DFT results

Pd12In3Ge (P4/mmm) / r2SCAN / ε2^inter(3 eV) 11 / ε2^inter(5 eV) 5.5
Pd₆CuAl₅ (Immm) / r2SCAN / ε2^inter(0.5 eV) 42 / ε2^inter(0.75 eV) 12 / ε2^inter(1 eV) 5.2 / ε2^inter(1.25 eV) 3.0 / ε2^inter(1.5 eV) 2.2 / ε2^inter(2 eV) 3.4